First-principles data

compound & space group & system & functional & remark & result \\
\hline
SrIrGe$_3$ & I4mm & DFT-r2SCAN optimised crystal structure & r2SCAN + spin-orbit coupling + Boltzmann transport with a constant relaxation time & the same calculation in r2SCAN missed its lab check on Hall coefficients for a constant mean free path; the mean Hall coefficient's sign depends on the scattering that is assumed & weak-field ordinary Hall coefficient at 295 K with the magnetic field along the a axis 2.58 ×10⁻¹⁰ m³/C; low-field ordinary R$_H$ (295 K, H ∥ c) 3.90 ×10⁻¹⁰ m³/C; direction-averaged ordinary low-field Hall coefficient R$_H$ at 295 K (negative for electrons) 3.02 ×10⁻¹⁰ m³/C \\
CaPdIn$_2$ & Cmcm & relaxed using the r2SCAN functional, a the shortest axis and b the longest & LAK + Boltzmann transport with a constant relaxation time & the same calculation in r2SCAN missed its lab check on Hall coefficients for a constant mean free path; a component's sign depends on the scattering that is assumed & weak-field ordinary Hall coefficient at 295 K with the magnetic field along the a axis -0.595 ×10⁻¹⁰ m³/C; ordinary Hall coefficient R$_0$ at 295 K in a weak field parallel to b (negative for electron-like carriers) 3.34 ×10⁻¹⁰ m³/C; low-field ordinary R$_H$ (295 K, H ∥ c) 1.18 ×10⁻¹⁰ m³/C; direction-averaged ordinary low-field Hall coefficient R$_H$ at 295 K (negative for electrons) 1.31 ×10⁻¹⁰ m³/C \\
YAu & Cmcm & relaxed using the r2SCAN functional, a the shortest axis and b the longest & r2SCAN + spin-orbit coupling + Boltzmann transport with a constant mean free path & the same calculation in r2SCAN missed its lab check; the mean Hall coefficient's sign depends on the scattering that is assumed & weak-field ordinary Hall coefficient at 295 K with the magnetic field along the a axis -2.00 ×10⁻¹⁰ m³/C; ordinary Hall coefficient R$_0$ at 295 K in a weak field parallel to b (negative for electron-like carriers) 1.62 ×10⁻¹⁰ m³/C; low-field ordinary R$_H$ (295 K, H ∥ c) 1.02 ×10⁻¹⁰ m³/C; direction-averaged ordinary low-field Hall coefficient R$_H$ at 295 K (negative for electrons) 0.211 ×10⁻¹⁰ m³/C \\
CaPt$_2$ & P6$_3$/mmc & DFT-r2SCAN optimised crystal structure & HSE06 + Boltzmann transport with a constant relaxation time & the same calculation in r2SCAN missed its lab check on Hall coefficients for a constant mean free path; a component's sign depends on the scattering that is assumed & weak-field ordinary Hall coefficient at 295 K with the magnetic field along the a axis -9.75 ×10⁻¹⁰ m³/C; low-field ordinary R$_H$ (295 K, H ∥ c) 6.34 ×10⁻¹⁰ m³/C; direction-averaged ordinary low-field Hall coefficient R$_H$ at 295 K (negative for electrons) -4.39 ×10⁻¹⁰ m³/C \\